Calculated properties

orthorhombic yttrium trifluoride (Pnma), diffusion of interstitial iron, q = 0, unpaired electrons: 2
functional: DFT-r2SCAN
remark: The lowest form's or the saddle's largest moves, in the smaller cell and then in HSE06, add up to over 0.8 Å, so HSE06's value is less sure
[0 1 0] migration barrier: 0.39 eV
3D migration energy Em (upper bound): 1.04 eV

ordered ferroelectric Hf0.5Zr0.5O2, diffusion of interstitial iron, q = +3, unpaired electrons: 1
functional: RPA+ on HSE06's orbitals
remark: If the spin changes on the way, to 3 unpaired electrons, the barrier in r2SCAN in the smaller cell could be as low as 2.37 eV; If the spin changes on the way, to 5 unpaired electrons, the barrier in r2SCAN could be as low as 2.23 eV; If the spin changes on the way, to 5 unpaired electrons, the barrier in HSE06 could be as low as 2.06 eV; In earlier runs, with structures that HSE06 relaxed itself, its barrier was 3.26 eV, so r2SCAN's may not suit this or the later methods; this method missed its lab check
[1 0 0] migration barrier: 3.41 eV

α-quartz silicon dioxide (P3_221), diffusion of interstitial helium, q = 0
functional: DFT-r2SCAN
[0 0 1] migration barrier: 0.28 eV
3D migration energy Em (upper bound): 0.47 eV

SnO2 (P42/mnm), Y migration by the vacancy mechanism, rutile, on Sn's site, paired with a vacancy of Sn, charge -5
functional: DFT-r2SCAN
remark: r2SCAN's barrier changed by -0.40 eV from the smaller supercell to the larger, so it may not be converged in the cell's size; The guest and the vacancy have formal charges of one sign, so they may repel, and be kept together only by the definition
3D migration barrier: 2.52 eV
highest transition state energy for dopant hopping: 1.94 eV

HfO2, Na migration by the interstitial mechanism, monoclinic, charge +1
functional: DFT-r2SCAN
remark: this method missed its lab check
migration energy barrier Em within the (-1 0 2) plane: 2.66 eV

3C-silicon carbide (F-43m), diffusion of interstitial vanadium, q = +2, unpaired electrons: 3
functional: DFT-r2SCAN
remark: If the spin changes on the way, to 1 unpaired electrons, the barrier in r2SCAN could be as low as 2.49 eV; If the spin changes on the way, to 1 unpaired electrons, the barrier in HSE06 could be as low as 2.58 eV
3D migration barrier: 2.89 eV

pyrochlore Y2Mn2O7, diffusion of interstitial yttrium, ion charge: 3, path: the easiest
functional: HSE06 on a learned potential's paths
migration energy: 5.20 eV

rhombohedral lanthanum aluminum oxide (R-3c), diffusion of interstitial palladium, q = +2
functional: DFT-r2SCAN
3D migration barrier: 3.30 eV

zircon-type hafnium orthosilicate (I4_1/amd), diffusion of interstitial aluminum, q = +3
functional: DFT-HSE06
[0 0 1] migration barrier: 0.56 eV

zinc-blende ZnSe, diffusion of interstitial helium, q = 0
functional: DFT-r2SCAN
remark: this method missed its lab check
3D migration barrier: 0.65 eV

zinc-blende boron nitride, diffusion of interstitial cobalt, q = +1, unpaired electrons: 2
functional: DFT-r2SCAN
remark: this method missed its lab check
3D migration barrier: 1.45 eV

β-silicon nitride (P6_3/m), diffusion of interstitial lithium, q = +1
functional: DFT-HSE06
[0 0 1] migration barrier: 0.03 eV

GaP, C migration by the interstitial mechanism, zinc-blende, charge +2
functional: CCSD(T) embedded in RPA+
remark: The region's orbitals weren't clearly set apart from the rest in both structures, so the two regions may not be alike
3D migration barrier: 1.18 eV

Ga2O3 (C2/m), Zn migration by the interstitial mechanism, β-phase, charge +2
functional: DFT-r2SCAN
[0 1 0] migration barrier: 0.55 eV
upper limit on E_mig for (2 0 -1) in-plane diffusion: 1.29 eV
3D migration energy Em (upper bound): 1.44 eV

wurtzite beryllia, diffusion of interstitial boron, q = -1
functional: RPA+ on r2SCAN's orbitals
remark: this method missed its lab check
migration energy barrier Em within the (0 0 1) plane: 1.05 eV

zinc-blende ZnS (F-43m), vacancy-mediated nitrogen diffusion on the sulfur sublattice, q = +1
functional: DFT-r2SCAN
3D migration barrier: 2.84 eV
highest transition state energy for dopant hopping: 2.84 eV